Task: estimate the RPA@PBEsol//r2SCAN+rVV10 result for SiH3(NMe2) adsorbed on fluorinated monoclinic HfO2(-111), with 18.3 F per nm² (coverage 0.76 per nm², intact) (remark: not checked against measurements; the surface is metastable, as it has a lower form; a bond of the surface opens).
Answer: E<sub>slab</sub>+ads − E<sub>slab</sub> − E<sub>ads</sub>,free -0.87 eV

Q: What does r2SCAN+rVV10 give for TiCl<sub>4</sub> on hydroxylated bixbyite Y<sub>2</sub>O<sub>3</sub>(111) with 3.1 bridging OH per nm² (coverage 0.52 per nm², intact) (remark: not checked against measurements; at best metastable, as a reacted form is lower in r2SCAN+rVV10)?
A: The E<sub>slab</sub>+ads − E<sub>slab</sub> − E<sub>ads</sub>,free is -3.33 eV.

Task: estimate the optB88-vdW//rev-vdW-DF2 result for Ru(C6H6)(chd) adsorbed on Ru(0001) precovered with 7.5 H per nm² (1.59 nm² cell, chd: 1,3-cyclohexadiene) (remark: the same calculation in rev-vdW-DF2 missed its lab check on clean surfaces).
Answer: chemisorption or physisorption energy (negative if bound) -1.54 eV and ΔE<sub>ads</sub> relative to the clean surface (positive = weaker adsorption) 0.11 eV

Task: estimate the RPBE-D3//r2SCAN+rVV10 result for N<sub>2</sub>O on freestanding 1L-MoS<sub>2</sub> (coverage 0.72 per nm², intact) (remark: not checked against measurements).
Answer: E<sub>slab</sub>+ads − E<sub>slab</sub> − E<sub>ads</sub>,free -0.17 eV

Q: What does r2SCAN+rVV10 give for NMe3 adsorbed on bare C54-TiSi2(001) (coverage 0.64 per nm², intact) (remark: not checked against measurements; the thin slab distorts; the surface is metastable, as it has a lower form)?
A: The E<sub>slab</sub>+ads − E<sub>slab</sub> − E<sub>ads</sub>,free is -1.29 eV.

Q: What does vdW-DF2 give for C2H4 adsorbed on bare Cu(111) (coverage 1.14 per nm², intact) (remark: the same calculation in r2SCAN+rVV10 missed its lab check)?
A: The E<sub>slab</sub>+ads − E<sub>slab</sub> − E<sub>ads</sub>,free is -0.22 eV.

Q: What does r2SCAN+rVV10//rev-vdW-DF2 give for H<sub>2</sub> on O-precovered Mo(110) (10.7 O/nm²) (1.12 nm² cell) (remark: the same calculation in rev-vdW-DF2 missed its lab check on clean surfaces; the layer has a lower arrangement that the search missed)?
A: The chemisorption or physisorption energy (negative if bound) is -0.36 eV.

Q: What does rev-vdW-DF2//r2SCAN+rVV10 give for adsorption structure of SF<sub>6</sub> on dehydrated a-SiO<sub>2</sub> bearing 1.4 free OH nm⁻² and strained, surface-exposed silicon atoms (coverage 0.69 per nm², intact) (remark: the same calculation in r2SCAN+rVV10 missed its lab check; one small patch, and a learned potential made the glass; the surface is metastable, as it has a lower form)?
A: The E<sub>slab</sub>+ads − E<sub>slab</sub> − E<sub>ads</sub>,free is -0.26 eV.

Task: estimate the rev-vdW-DF2 result for MoOI<sub>4</sub>/Mo<sub>3</sub>Si(110) (Si-terminated) (remark: this method missed its lab check).
Answer: chemisorption or physisorption energy (negative if bound) -4.28 eV and formation energy taking Mo(s), HI(g), H<sub>2</sub>O(g) and H<sub>2</sub>(g) as the reference states -5.26 eV

Task: estimate the HSE06-D3//r2SCAN+rVV10 result for B2H6 adsorbed on hydroxylated anatase TiO2(001), with 4.7 terminal OH per nm² (coverage 0.78 per nm², intact) (remark: not checked against measurements; the real surface's reconstruction is left out).
Answer: E<sub>slab</sub>+ads − E<sub>slab</sub> − E<sub>ads</sub>,free -0.38 eV

Task: estimate the r2SCAN+rVV10 result for H<sub>2</sub>Se adsorbed on the clean Ir(111) surface (coverage 0.98 per nm², intact) (remark: this method missed its lab check; at best metastable, as a reacted form is lower in r2SCAN+rVV10).
Answer: E<sub>slab</sub>+ads − E<sub>slab</sub> − E<sub>ads</sub>,free -1.27 eV

Q: What does rev-vdW-DF2 give for CH<sub>3</sub>CH<sub>2</sub>CH<sub>3</sub>/NbSi<sub>2</sub>(10-12) (Si-terminated) (remark: this method missed its lab check)?
A: The chemisorption or physisorption energy (negative if bound) is -0.32 eV and the E<sub>f</sub> (vs. CH<sub>4</sub>(g), H<sub>2</sub>(g)) is 1.02 eV.

Q: What does r2SCAN+rVV10 give for SiHCl<sub>3</sub> adsorbed on TiN(111) with a full monolayer of O at the next N lattice sites and 1/3 ML H bonded to the O (coverage 1.08 per nm², intact) (remark: not checked against measurements; an idealized termination)?
A: The E<sub>slab</sub>+ads − E<sub>slab</sub> − E<sub>ads</sub>,free is -0.51 eV.

Q: What does r2SCAN+rVV10 give for AlCl₃ on non-crystalline Al₂O₃ with 7.2 F per nm² (molecularly adsorbed at 0.90 per nm²) (remark: not checked against measurements; one small patch, and a learned potential made the glass; counts from the monomer, though the vapour can be largely dimers; the surface is metastable, as it has a lower form; a bond of the surface opens)?
A: The E<sub>slab</sub>+ads − E<sub>slab</sub> − E<sub>ads</sub>,free is -1.97 eV.

Q: What does rev-vdW-DF2//r2SCAN+rVV10 give for RuCp2 adsorbed on bare monoclinic ZrO2(-111) (coverage 0.75 per nm², intact) (remark: not checked against measurements)?
A: The E<sub>slab</sub>+ads − E<sub>slab</sub> − E<sub>ads</sub>,free is -0.72 eV.

Q: What does r2SCAN+rVV10 give for EtSH adsorbed on bare monoclinic WO3(001) (coverage 0.92 per nm², intact) (remark: not checked against measurements)?
A: The E<sub>slab</sub>+ads − E<sub>slab</sub> − E<sub>ads</sub>,free is -1.14 eV.